Relaxed structures from a DFT study of the gas-phase protolysis BCl3 + CH3C(O)OH → BCl2OC(CH3)(O) + HCl

They can include metastable forms and fragments. Learned potentials proposed many of the starting structures.

The reactants' complex (1 B, 2 C, 3 Cl, 4 H and 2 O atoms, singlet), relaxed in ωB97X-D3(BJ):
12
pbc="F F F"
Cl -2.484 0.554 -0.969
B -1.076 -0.476 -1.505
Cl -1.519 -2.109 -2.107
Cl -0.021 0.457 -2.736
C 0.909 -0.126 1.781
H 0.091 0.108 2.482
H 1.137 -1.196 1.863
H 1.778 0.495 2.03
C 0.414 0.181 0.41
O -0.211 -0.703 -0.226
O 0.638 1.373 -0.036
H 0.345 1.443 -0.988
